Br6 In1 K2 Tl3 (C2)
functional: HSE06
remark: doubtful: it includes the strain energy of another functional's geometry
ΔE_mix vs. Immm KTl2Br3 and Immm KIn2Br3: 0.015 meV atom⁻¹

Br3 In1 K1 Tl1 (Imm2)
functional: PET-OMat-S (machine-learned potential)
ΔE_mix vs. Immm KTl2Br3 and Immm KIn2Br3: -0.027 meV atom⁻¹